[r²SCAN+rVV10] polar orthorhombic (Pca21) HfO2 with Ce on 12.5% of the cation sites, (111) film at 0% biaxial strain, one quasi-random Hf28Ce4O64 cell, single domain, axis 1 the long one and 3 along the polarization as counted from fluorite (remark: not checked against measurements): elastic stiffness constant C44 = 91 GPa, elastic stiffness constant C55 = 86 GPa, elastic stiffness constant C66 = 123 GPa